Computed values

Compound & Symmetry & Functional & Result \\
\hline
Cu2InAlTe4 & I-4 & Boltzmann equation in r²SCAN & fraction of the phonon thermal conductivity carried by interband tunneling at room temperature (r2SCAN BTE) 0.96 %; ratio of maximum to minimum directional lattice thermal conductivity at room temperature from the Boltzmann transport equation with the r2SCAN functional 1.07; lowest directional κ$_L$ at room temperature (r2SCAN, phonon BTE) 7.12 W/mK; mean ratio of phonon line width to phonon frequency at room temperature (DFT-BTE, r2SCAN) 1.24 %; Tr(κ$_L$)/3 (r2SCAN, T = 300 K) 7.46 W/mK \\
Ca3BN3 & P4/mmm & Boltzmann equation in r²SCAN & fraction of the phonon thermal conductivity carried by interband tunneling at room temperature (r2SCAN BTE) 2.07 %; ratio of maximum to minimum directional lattice thermal conductivity at room temperature from the Boltzmann transport equation with the r2SCAN functional 2.65; smallest principal value of the lattice thermal conductivity tensor at room temperature calculated with the r²SCAN functional 4.99 W/mK; mean ratio of phonon line width to phonon frequency at room temperature (DFT-BTE, r2SCAN) 1.55 %; average lattice thermal conductivity at room temperature from the Boltzmann transport equation with r2SCAN 10.46 W/mK \\
orthorhombic Sc$_2$TeSe$_2$ & Immm & Boltzmann equation in r²SCAN & fraction of the phonon thermal conductivity carried by interband tunneling at room temperature (r2SCAN BTE) 2.11 %; ratio of maximum to minimum directional lattice thermal conductivity at room temperature from the Boltzmann transport equation with the r2SCAN functional 1.62; lowest directional κ$_L$ at room temperature (r2SCAN, phonon BTE) 4.44 W/mK; mean relative phonon linewidth at room temperature (r2SCAN) 2.1 %; average lattice thermal conductivity at room temperature from the Boltzmann transport equation with r2SCAN 6.10 W/mK \\
CuIn3P2S2 & P-4m2 & Boltzmann equation in r²SCAN+rVV10 & fraction of the phonon thermal conductivity carried by interband tunneling at room temperature (r2SCAN BTE) 0.92 %; ratio of maximum to minimum directional lattice thermal conductivity at room temperature from the Boltzmann transport equation with the r2SCAN functional 1.31; lowest directional κ$_L$ at room temperature (r2SCAN, phonon BTE) 7.50 W/mK; mean ratio of phonon line width to phonon frequency at room temperature (DFT-BTE, r2SCAN) 1.30 %; direction-averaged lattice thermal conductivity κ$_L$ at room temperature from dispersion-corrected r2SCAN 9.07 W/mK \\
orthorhombic magnesium germanium nitride & - & Boltzmann equation in r²SCAN+rVV10 & fraction of the phonon thermal conductivity carried by interband tunneling at room temperature (r2SCAN BTE) 0.39 %; ratio of maximum to minimum directional lattice thermal conductivity at room temperature from the Boltzmann transport equation with the r2SCAN functional 1.09; lowest directional κ$_L$ at room temperature (r2SCAN, phonon BTE) 63.30 W/mK; mean ratio of phonon line width to phonon frequency at room temperature (DFT-BTE, r2SCAN) 0.40 %; average lattice thermal conductivity at room temperature from the Boltzmann transport equation with r2SCAN 66.37 W/mK \\
tetragonal BeCdSn$_2$Sb$_4$ & I$\bar{4}$2m & Boltzmann equation in r²SCAN+rVV10 & fraction of the phonon thermal conductivity carried by interband tunneling at room temperature (r2SCAN BTE) 0.52 %; mean ratio of phonon line width to phonon frequency at room temperature (DFT-BTE, r2SCAN) 0.89 % \\
orthorhombic K$_2$AgSb & Cmcm & Boltzmann equation in r²SCAN & fraction of the phonon thermal conductivity carried by interband tunneling at room temperature (r2SCAN BTE) 10.96 %; ratio of maximum to minimum directional lattice thermal conductivity at room temperature from the Boltzmann transport equation with the r2SCAN functional 1.24; lowest directional κ$_L$ at room temperature (r2SCAN, phonon BTE) 0.84 W/mK; mean ratio of phonon line width to phonon frequency at room temperature (DFT-BTE, r2SCAN) 4.98 %; average lattice thermal conductivity at room temperature from the Boltzmann transport equation with r2SCAN 0.91 W/mK \\
tetragonal Al$_2$CS & I$\bar{4}$2d & Boltzmann equation in r²SCAN & fraction of the phonon thermal conductivity carried by interband tunneling at room temperature (r2SCAN BTE) 0.40 %; ratio of maximum to minimum directional lattice thermal conductivity at room temperature from the Boltzmann transport equation with the r2SCAN functional 1.12; lowest directional κ$_L$ at room temperature (r2SCAN, phonon BTE) 62.20 W/mK; mean ratio of phonon line width to phonon frequency at room temperature (DFT-BTE, r2SCAN) 0.29 %; average lattice thermal conductivity at room temperature from the Boltzmann transport equation with r2SCAN 64.62 W/mK \\